DFT results

Mg2RhAu4 (I4/mmm, tetragonal)
functional: HSE06
DOS near EF (about ±0.2 eV): 0.243 states/eV per atom